{"formula": "monoclinic ordered Rb3AsTe0.5Se1.5S2", "sg": "#11", "xc": "derived from DFT (r²SCAN)", "band gap of the r2SCAN starting point for G0W0 [eV]": 1.92}
{"formula": "monoclinic AcS2", "sg": "#14", "xc": "derived from DFT (r²SCAN)", "band gap of the r2SCAN starting point for G0W0 [eV]": 1.33}
{"formula": "hexagonal RbAg(NO3)F", "sg": "#187", "xc": "derived from DFT (r²SCAN)", "band gap of the r2SCAN starting point for G0W0 [eV]": 1.67}
{"formula": "cubic V2SiO4", "sg": "#227", "case": "start: r²SCAN", "xc": "DFT (r²SCAN)", "band gap of the r2SCAN starting point for G0W0 [eV]": 1.56}